DFT results

- decomposition of surface-bound CH<sub>3</sub>CH<sub>2</sub>NHCH<sub>3</sub> to surface-bound CH<sub>3</sub>CHNHCH<sub>3</sub> and hydrogen adatom on Ru(0001): harmonic transition-state theory on RPBE//rev-vdW-DF2 log10 of the forward rate constant in s⁻¹ (200 °C) 7.0, log10 of the forward rate constant in s⁻¹ (300 °C) 8.1, log10 of the forward rate constant in s⁻¹ (400 °C) 8.8, log10 of the backward rate constant in s⁻¹ (300 °C, per site at unit coverages) 6.3, log10 of the reaction probability per collision from the gas (300 °C) -7.7
- Ta(CH<sub>3</sub>O)<sub>2</sub>(NH<sub>3</sub>)* → Ta(CH<sub>3</sub>O)<sub>2</sub>* + NH<sub>3</sub>* on the N-terminated ε-TaN(10-11) surface: harmonic transition-state theory on r2SCAN+rVV10//rev-vdW-DF2 (remark: the same calculation in rev-vdW-DF2 missed its lab check on barriers; the barrier may be too low, as DFT didn't follow the whole path) log10 of the forward rate constant in s⁻¹ (200 °C) 8.7, log10 of the forward rate constant in s⁻¹ (300 °C) 9.5, log10 of the forward rate constant in s⁻¹ (400 °C) 10.1, log10 of the backward rate constant in s⁻¹ (300 °C, per site at unit coverages) 3.1
- decomposition of surface-bound N<sub>2</sub>H<sub>4</sub> to surface-bound NH<sub>2</sub>NH and hydrogen adatom on Rh(211): harmonic transition-state theory on rev-vdW-DF2 (remark: this method missed its lab check on barriers) log10 of the forward rate constant in s⁻¹ (200 °C) 7.5, log10 of the forward rate constant in s⁻¹ (300 °C) 8.5, log10 of the forward rate constant in s⁻¹ (400 °C) 9.2, log10 of the backward rate constant in s⁻¹ (300 °C, per site at unit coverages) 4.5, log10 of the reaction probability per collision from the gas (300 °C) 0.0
- the reaction MoOBr3* → MoBr3* + O* on Mo/Si-terminated tetragonal MoSi2(110): harmonic transition-state theory on rev-vdW-DF2 (remark: this method missed its lab check on barriers; no saddle, as the path falls straight to the products) log10 of the forward rate constant in s⁻¹ (200 °C) 4.0, log10 of the forward rate constant in s⁻¹ (300 °C) 5.5, log10 of the forward rate constant in s⁻¹ (400 °C) 6.6, log10 of the backward rate constant in s⁻¹ (300 °C, per site at unit coverages) 8.2
- reaction Mo(acac)* → Mo(CH3C(O)CHC(CH2)O)* + H* on Mo(321), acac: acetylacetonate: harmonic transition-state theory on rev-vdW-DF2 (remark: this method missed its lab check on barriers) log10 of the forward rate constant in s⁻¹ (200 °C) 8.5, log10 of the forward rate constant in s⁻¹ (300 °C) 9.2, log10 of the forward rate constant in s⁻¹ (400 °C) 9.7, log10 of the backward rate constant in s⁻¹ (300 °C, per site at unit coverages) 2.4
- loss of one O atom from adsorbed WOCl<sub>3</sub> to the surface, forming WCl<sub>3</sub>* and O*, on Si-terminated WSi<sub>2</sub>(112) in the tetragonal phase: harmonic transition-state theory on optB88-vdW//rev-vdW-DF2 (remark: the same calculation in rev-vdW-DF2 missed its lab check on barriers; the surface itself rearranges; the saddle has no imaginary mode on a rigid slab; further bonds break past the saddle) log10 of the forward rate constant in s⁻¹ (200 °C) 10.3, log10 of the forward rate constant in s⁻¹ (300 °C) 10.8, log10 of the forward rate constant in s⁻¹ (400 °C) 11.1, log10 of the backward rate constant in s⁻¹ (300 °C, per site at unit coverages) 2.0
- surface reaction AlH(CH<sub>3</sub>)I* → AlH(CH<sub>3</sub>)* + I* on the Al-terminated γ-TiAl(110) surface: harmonic transition-state theory on rev-vdW-DF2 (remark: this method missed its lab check on barriers) log10 of the forward rate constant in s⁻¹ (200 °C) 11.8, log10 of the forward rate constant in s⁻¹ (300 °C) 11.9, log10 of the forward rate constant in s⁻¹ (400 °C) 12.0, log10 of the backward rate constant in s⁻¹ (300 °C, per site at unit coverages) 11.9, log10 of the reaction probability per collision from the gas (300 °C) 0.0
- reaction Al(dmap)I2* → AlI2* + dmap* on Al/Ni-terminated NiAl(110), dmap: 1-dimethylamino-2-propoxide: harmonic transition-state theory on optB88-vdW//rev-vdW-DF2 (remark: the same calculation in rev-vdW-DF2 missed its lab check on barriers; a bond is so stretched that an adsorbate may be little more than its pieces; the barrier may be far too high, as the path may not begin at the reactant's lowest pose; DFT didn't follow the whole path) log10 of the forward rate constant in s⁻¹ (200 °C) 3.6, log10 of the forward rate constant in s⁻¹ (300 °C) 5.4, log10 of the forward rate constant in s⁻¹ (400 °C) 6.6
- CH<sub>3</sub>CH(CH<sub>3</sub>)NCHCH* → CH<sub>3</sub>CH(CH<sub>3</sub>)N* + C<sub>2</sub>H<sub>2</sub>* on Ni/Si-terminated NiSi(111): harmonic transition-state theory on RPBE//rev-vdW-DF2 (remark: the surface itself rearranges) log10 of the forward rate constant in s⁻¹ (200 °C) -2.9, log10 of the forward rate constant in s⁻¹ (300 °C) -0.2, log10 of the forward rate constant in s⁻¹ (400 °C) 1.7, log10 of the backward rate constant in s⁻¹ (300 °C, per site at unit coverages) -1.0
- BCl* dissociation to B* and Cl* on the W(110) surface: harmonic transition-state theory on RPBE//rev-vdW-DF2 log10 of the forward rate constant in s⁻¹ (200 °C) 4.8, log10 of the forward rate constant in s⁻¹ (300 °C) 6.0, log10 of the forward rate constant in s⁻¹ (400 °C) 7.0, log10 of the backward rate constant in s⁻¹ (300 °C, per site at unit coverages) 4.4
- reaction dmap* + O* → CH3N(CH2)CH2CH(CH3)O* + OH* on Ni(111), dmap: 1-dimethylamino-2-propoxide: harmonic transition-state theory on r2SCAN+rVV10//rev-vdW-DF2 (remark: the same calculation in rev-vdW-DF2 missed its lab check on barriers) log10 of the forward rate constant in s⁻¹ (200 °C, per site at unit coverages) 1.1, log10 of the forward rate constant in s⁻¹ (300 °C, per site at unit coverages) 3.2, log10 of the forward rate constant in s⁻¹ (400 °C, per site at unit coverages) 4.6, log10 of the backward rate constant in s⁻¹ (300 °C, per site at unit coverages) 3.8
- cleavage of hydrogen from surface-bound SiH<sub>2</sub>F, with SiHF and H both staying adsorbed, on NiSi<sub>2</sub>(111) terminated by silicon: harmonic transition-state theory on rev-vdW-DF2 (remark: this method missed its lab check on barriers) log10 of the forward rate constant in s⁻¹ (200 °C) 5.4, log10 of the forward rate constant in s⁻¹ (300 °C) 6.5, log10 of the forward rate constant in s⁻¹ (400 °C) 7.3, log10 of the backward rate constant in s⁻¹ (300 °C, per site at unit coverages) 7.3